Cd2AsBr, sheet by PET-OMat-S (machine-learned potential) -> lowest optical phonon at the zone centre (negative if imaginary) 33.14 cm⁻¹
Co2Au2In3Al3 in Pm, (001) biaxial strain, ε = +1.2% by DFT-PBE -> energy relative to the unstrained cell 2.244 meV/atom, mean in-plane stress, positive in tension 1.796 GPa